Q: What does r2SCAN+SOC give for the (001) surface of ZrGe [Pnma] (13.4 Å film) (remark: doubtful: it includes the strain energy of another functional's geometry)?
A: The surface energy is 1.41 J/m².

Q: What does vdW-DF2 give for a (110) slab of Y3AgZn2 [P4/mmm] (slab thickness = 10.0 Å) (remark: doubtful: it includes the strain energy of another functional's geometry)?
A: The surface energy is 0.88 J/m².